Calculated properties

According to r2SCAN+rVV10, the reaction Ti-O + CH3OH → Ti-OCH3 + H-O of one molecule with one Ti-O bond in TiO2 in non-crystalline form (in the pristine host without the molecule, for one 1.97 Å bond chosen as representative, with 6 O around the target Ti and 3 Ti around the leaving O, at 102° and 145° to the bond) (remark: a learned potential made the glass) has a Bader charge on the attacked Ti atom of 2.37 e and a Bader charge q(O) of the leaving atom of -1.15 e.